DFT results

Within rev-vdW-DF2, Heusler ScPd2Sn (+1% uniaxial deformation along [001]) is found to have a density of states within about 0.2 eV of the Fermi energy of 0.511 states/eV per atom, an average Fermi velocity of 4.866 10⁵ m/s, an elastic strain energy of 0.184 meV/atom and a longitudinal stress in uniaxial tension (+) or compression (−) of 0.316 GPa.